Calculated properties

Calculations on a Ga dangling bond (backed by three As) after F addition, near the HfO2/GaAs(110) interface (0.9 Å into the GaAs from interface 2, lower (110) face of GaAs against HfO2) with HISS (remark: one site in one model; shallow levels aren't counted; a lower structure may be missing; the passivant also bonds to other atoms) yield a stable charge state for E_F from E_V to E_C in GaAs of 0.00 e.